Simulation summary

| Formula | Theory | Remark | Valence offset (film less substrate) [eV] | Conduction offset (film less substrate) [eV] |
|---|---|---|---|---|
| BaZnO2(0001) grown on Sb2Te3(0001) | r2SCAN+rVV10 with HSE06 band edges | - | -1.67 | 2.10 |
| Pr2O2Se(01-11) grown on monoclinic BiVO4(110), fit 2 | r2SCAN+rVV10 with HSE06 band edges | 4f levels left out | 1.83 | 1.70 |
| SiGe(110) grown on SnS(100) | r2SCAN+rVV10 with HSE06 band edges | - | 0.194 | -0.0266 |
| InP(110) grown on HfSe2(0001) | r2SCAN+rVV10 with HSE06 band edges | - | 0.213 | 0.596 |
| P-43m Cu3NbSe4(110) on Fd-3m La2Hf2O7(110) | r2SCAN+rVV10 with HSE06 band edges | - | 2.59 | -1.16 |
| GaP(110) grown on TiO2(112) (I4_1/amd), fit 2 | r2SCAN+rVV10 with HSE06 band edges | - | 3.02 | 1.64 |
| F-43m SiGe(110) on F-43m HoAuSn(110), fit 2 | r2SCAN+rVV10 with HSE06 band edges | 4f levels left out | -0.595 | 0.373 |
| Pm-3m ScF3(110) on F-43m CdS(110) | r2SCAN+rVV10 with HSE06 band edges | - | -4.48 | 2.21 |
| LaOF(001) grown on BaZnOS(010) | r2SCAN+rVV10 with HSE06 band edges | - | -1.67 | 1.34 |
| P-4m2 AlInP2(100) [zincblende (110)] on R-3m LiRhO2(10-14) | r2SCAN+rVV10 with HSE06 band edges | - | 0.344 | -0.851 |
| BeAl2O4(100) grown on La2Si2O7(001) | r2SCAN+rVV10 with HSE06 band edges | - | 0.686 | 2.14 |
| Cu2CdSiTe4(001) grown on Sb2Se3(100) | r2SCAN+rVV10 with HSE06 band edges | - | 0.988 | 0.787 |